{"formula": "gas-phase silylation Ti(N(CH3)2)2Cl2 + Si2H6 → Ti(N(CH3)2)2(SiH3)Cl + SiH3Cl", "xc": "PBE0-D3(BJ)//ωB97X-D3(BJ)", "remark": "not checked against measurements", "298 K reaction enthalpy [kJ/mol]": 91.8}
{"formula": "the gas-phase protolysis MoI4 + N2H4 → Mo(NH2NH)I3 + HI", "xc": "PBE0-D3(BJ)//ωB97X-D3(BJ)", "remark": "the same calculation in ωB97M-V missed its lab check on transition metals' reaction enthalpies", "298 K reaction enthalpy [kJ/mol]": 3.9}
{"formula": "the gas-phase silylation Ni(CH2CHCH2)Cp + SiHCl3 → Ni(SiCl3)Cp + CH3CHCH2", "xc": "PW6B95-D3(BJ)//ωB97X-D3(BJ)", "remark": "not checked against measurements; a ground state's spin is unsure", "298 K reaction enthalpy [kJ/mol]": 33.7}
{"formula": "homogeneous gas-phase abstraction Al(CH3CH(CH3)O)(CH3)2 + NH2 ⟶ Al(CH3C(CH3)O)(CH3)2 + NH3", "xc": "ωB97M-V//ωB97X-D3(BJ)", "298 K reaction enthalpy [kJ/mol]": -61.5, "reaction Gibbs energy ΔrG at 100 °C and 1 bar [kJ/mol]": -63.0, "reaction Gibbs energy ΔrG at 200 °C and 1 bar [kJ/mol]": -63.5, "reaction Gibbs energy ΔrG at 300 °C and 1 bar [kJ/mol]": -64.1, "reaction Gibbs energy ΔrG at 400 °C and 1 bar [kJ/mol]": -64.6}
{"formula": "gas-phase protolysis Cu(acac)2 + (CH3)2NNH2 → Cu(CH3N(CH3)NH)(acac) + Hacac", "case": "Hacac: acetylacetone (enol), acac: acetylacetonate", "xc": "r²SCAN-D4//ωB97X-D3(BJ)", "remark": "the same calculation in ωB97M-V missed its lab check on transition metals' reaction enthalpies", "298 K reaction enthalpy [kJ/mol]": 72.5}
{"formula": "gas-phase formation of In(CH3O)3 and HCl from In(CH3O)2Cl and CH3OH by protonolysis", "xc": "PBE0-D3(BJ)//ωB97X-D3(BJ)", "298 K reaction enthalpy [kJ/mol]": 96.9}
{"formula": "gas-phase abstraction pathway from Sn(CH3)4 + NH2 to Sn(CH2)(CH3)3 + NH3", "xc": "CCSD(T)//ωB97X-D3(BJ)", "298 K reaction enthalpy [kJ/mol]": -19.1}
{"formula": "ligand exchange between Ti(CH3)Cl3 and SiH3N(CH3)2 to give Ti(N(CH3)2)Cl3 and SiH3CH3 in the gas phase", "xc": "CCSD(T)//ωB97X-D3(BJ)", "remark": "not checked against measurements", "298 K reaction enthalpy [kJ/mol]": -85.6}
{"formula": "gas-phase formation of HfI4 and HF from HfFI3 and HI by protonolysis", "xc": "ωB97M-V//ωB97X-D3(BJ)", "remark": "this method missed its lab check on transition metals' reaction enthalpies", "298 K reaction enthalpy [kJ/mol]": 43.8, "reaction Gibbs energy ΔrG at 100 °C and 1 bar [kJ/mol]": 53.3, "reaction Gibbs energy ΔrG at 200 °C and 1 bar [kJ/mol]": 56.4, "reaction Gibbs energy ΔrG at 300 °C and 1 bar [kJ/mol]": 59.5, "reaction Gibbs energy ΔrG at 400 °C and 1 bar [kJ/mol]": 62.8}
{"formula": "the gas-phase protolysis TiCpCl3 + HI → TiCl3I + CpH", "xc": "r²SCAN-D4//ωB97X-D3(BJ)", "remark": "the same calculation in ωB97M-V missed its lab check on transition metals' reaction enthalpies", "298 K reaction enthalpy [kJ/mol]": 29.0}
{"formula": "gas-phase ligand exchange between Hf(N(CH3)2)4 and SiH2I2 giving Hf(N(CH3)2)3I and SiH2IN(CH3)2", "xc": "PBE0-D3(BJ)//ωB97X-D3(BJ)", "remark": "not checked against measurements", "298 K reaction enthalpy [kJ/mol]": -104.2}
{"formula": "the gas-phase protolysis Mo(NH2)2Cl3 + NH3 → Mo(NH2)3Cl2 + HCl", "xc": "PBE0-D3(BJ)//ωB97X-D3(BJ)", "remark": "the same calculation in ωB97M-V missed its lab check on transition metals' reaction enthalpies", "298 K reaction enthalpy [kJ/mol]": 30.6}
{"formula": "gas-phase protolysis Pt(CH3)(cod)I + HI → Pt(cod)I2 + CH4", "case": "cod: 1,5-cyclooctadiene", "xc": "ωB97M-V//ωB97X-D3(BJ)", "remark": "this method missed its lab check on transition metals' reaction enthalpies", "298 K reaction enthalpy [kJ/mol]": -120.7, "reaction Gibbs energy ΔrG at 100 °C and 1 bar [kJ/mol]": -114.1, "reaction Gibbs energy ΔrG at 200 °C and 1 bar [kJ/mol]": -111.8, "reaction Gibbs energy ΔrG at 300 °C and 1 bar [kJ/mol]": -109.2, "reaction Gibbs energy ΔrG at 400 °C and 1 bar [kJ/mol]": -106.4}
{"formula": "homogeneous gas reaction in which SnH(CH3)3 and AlH3 swap ligands to yield SnH2(CH3)2 and AlH2(CH3)", "xc": "PBE0-D3(BJ)//ωB97X-D3(BJ)", "remark": "not checked against measurements", "298 K reaction enthalpy [kJ/mol]": -21.8}
{"formula": "gas-phase formation of Ta(HCOO)(CH3)3Cl and HCl from Ta(CH3)3Cl2 and HCOOH by protonolysis", "xc": "PBE0-D3(BJ)//ωB97X-D3(BJ)", "remark": "the same calculation in ωB97M-V missed its lab check on transition metals' reaction enthalpies", "298 K reaction enthalpy [kJ/mol]": 24.8}
{"formula": "the gas-phase ligand exchange Sn(CH3)4 + AlCl3 → Sn(CH3)3Cl + Al(CH3)Cl2", "xc": "ωB97M-V//ωB97X-D3(BJ)", "remark": "not checked against measurements", "298 K reaction enthalpy [kJ/mol]": 7.4, "reaction Gibbs energy ΔrG at 100 °C and 1 bar [kJ/mol]": -2.5, "reaction Gibbs energy ΔrG at 200 °C and 1 bar [kJ/mol]": -4.8, "reaction Gibbs energy ΔrG at 300 °C and 1 bar [kJ/mol]": -7.0, "reaction Gibbs energy ΔrG at 400 °C and 1 bar [kJ/mol]": -9.2}